First-principles data

Within PBE+D3(BJ), trigonal Ga₄Se₃Te (space group P3m1, No. 156) ((0001) biaxial strain, ε_∥ = -3%, ε_⊥ = 0) is found to have a mean distance to the nearest neighbour of 2.462 Å, a shortest distance from Se to its first shell of neighbours of 2.462 Å and a longest distance from Se to its first shell of neighbours of 2.465 Å.
Within HSEsol, cubic Ge₄SiTi₃ (space group P-43m, No. 215) is found to have a calculated smallest direct gap of 0.272 eV.
Within DFT-PBE, LaZnNO (space group P4/nmm) is found to have a density of 6.510 g/cm³, a mean distance to the nearest neighbour of 2.255 Å, a lattice constant a of 3.819 Å, a lattice constant c of 8.195 Å and a mean distance from the N site to its 4 nearest neighbours of 2.183 Å.
rhombohedral AsGa₄Sb₃ (space group R3m, No. 160) was studied in DFT-PBE (remark: doubtful: it includes the strain energy of another functional's geometry), where its energy of formation equals -0.17 eV per atom.
Within DFT (LDA), hexagonal Bi₂Ge₂Te₅ (space group P-3m1, No. 164) (biaxially strained by -1% in the (0001) plane) is found to have a calculated smallest direct gap of 0.385 eV.
A sheet of CrI3 was studied in DFT-PBEsol, where its net moment equals 0.75 μB per atom.
Within GFN1-xTB (tight binding), β-V2N (space group P-31m) (-1% uniaxial strain along [11-20]) is found to have an energy relative to the unstrained cell of 0.423 meV/atom and a uniaxial stress, positive in tension of -1.714 GPa.
Within DFT-PBE, WIrO4 (space group Pmmm) (+1% uniaxial strain along [100], other dimensions held) is found to have a calculated band gap of 0.00 eV.
calcite-type scandium borate (space group R-3c, No. 167) (under +2.4% shear between [0001] and [1-100]) was studied in SCAN, where its calculated band gap equals 4.82 eV.
Within DFT-PBEsol, a nanosheet of CuO₄Sn₃ (in-plane uniaxial ε = +3%, ⊥ shortest lattice translation) (remark: doubtful) is found to have a net moment of 0.06 μB per atom.
Within DFT-PBEsol, columbite-type magnesium niobate (under +1.5% shear between [100] and [010]) (remark: doubtful) is found to have a mean electron mass of 3.31 electron masses.
Within DFT-r2SCAN, rhombohedral As₃Ga₅Sb₂ (space group R3m, No. 160) (biaxially strained by +3.6% in the (11-20) plane) is found to have an energy relative to the unstrained cell of 26.22 meV/atom and a mean in-plane stress, positive in tension of 4.374 GPa.
Si2CN4 (space group Aea2) (+1% biaxial strain in the (001) plane) was studied in DFT-PBE, where its longest distance from Si to its first shell of neighbours equals 1.753 Å and its strain normal to the (001) plane equals -0.529 %.
hexagonal Al₂PY (space group P6₂22, No. 180) was studied in DFT-PBE, where its energy of formation equals -0.35 eV per atom.
Mg2GeSiO6 (space group R3) was studied in DFT (LDA), where its calculated band gap equals 4.51 eV.
LiPt2Sn (space group P63/mmc) (+0.75% biaxial strain in the (0001) plane) was studied in SCAN (remark: doubtful), where its density of states within about 0.2 eV of the Fermi level equals 0.383 states/eV per atom.
A nanosheet of MoTe₂ (molybdenum ditelluride) was studied in PBE0@PBE, where its calculated band gap equals 2.28 eV.
Ta3NbV2N6 (space group P321) (-1.6% biaxial strain in the (0001) plane) was studied in DFT-PBE, where its energy relative to the unstrained cell equals 11.52 meV/atom and its mean in-plane stress, positive in tension equals -10.90 GPa.
Within DFT (LDA), rhombohedral SiC (silicon carbide) (space group R-3m, No. 166) is found to have a calculated smallest direct gap of 1.797 eV. In experiments on SiC (3C, F-43m), the smallest direct gap is 6.0 eV (298 K).
Within DFT-PBEsol, In2GaN2As (space group Imm2) is found to have an elastic Debye temperature of 346.9 K.
tetragonal KLaO₆Sn₂ (space group P4/mmm, No. 123) (-3% strain applied along the [001] axis) was studied in DFT-PBEsol, where its mean electron mass equals 0.22 electron masses.
trigonal CdSe₂Zn (space group P3m1, No. 156) (at p = 2 GPa) was studied in PET-MAD-S 1.6 (machine-learned potential), where its volume equals 24.8 Å³ per atom.
monoclinic EuGaO₃ (space group C2/m, No. 12) (+1.6% strain applied along the [100] axis) was studied in DFT-r2SCAN, where its largest spin moment on one atom equals 5.963 μB.
cubic HgO₆OsSr₂ (space group Fm-3m, No. 225) was studied in AM05, where its density of states within about 0.2 eV of the Fermi level equals 0.440 states/eV per atom, its spin polarisation near the Fermi level equals 93.97 % and its largest spin moment on one atom equals 1.168 μB.
Within DFT (LDA), hcp scandium (space group P6₃/mmc, No. 194) is found to have a density of states within about 0.2 eV of the Fermi level of 2.038 states/eV per atom.
Within PET-OMAD-S (machine-learned potential), monoclinic Si₅Sn₃ (space group Pm, No. 6) is found to have a volume of 24.9 Å³ per atom.
tetragonal Cu₂HfSi₄Zr (space group P4mm, No. 99) (biaxially strained by -2% in the (001) plane) was studied in DFT-PBEsol, where its calculated band gap equals 0.00 eV.
Within DFT-PBEsol, MgLa2TiO6 (space group P21/c) (-0.8% uniaxial strain along [100]) is found to have a mean electron mass of 2.00 electron masses.
Within DFT (LDA), cubic NbTaW₂ (space group F-43m, No. 216) (remark: doubtful: it includes the strain energy of another functional's geometry) is found to have an energy of formation of -0.07 eV per atom.
Within DFT-PBE, GaAl3N4 (space group Cm) (on the lattice of InAl3N4) is found to have a mean distance to the nearest neighbour of 1.962 Å and a mean distance from the Ga site to its 4 nearest neighbours of 2.016 Å.
Within RPBE, monoclinic MgGeN₂ (magnesium germanium nitride) (space group P2₁/c, No. 14) (biaxially strained by +1% in the (010) plane) (remark: doubtful) is found to have a hole mass (harmonic mean over directions) of 0.936 m_e.
tetragonal SnO₂ (stannic oxide) (space group I4/m, No. 87) was studied in DFT-r2SCAN (remark: doubtful: it includes the strain energy of another functional's geometry), where its energy of formation equals -1.56 eV per atom. Experimentally, SnO2 (P42/mnm) has a formation enthalpy of -138.1 kcal/mol (291 K).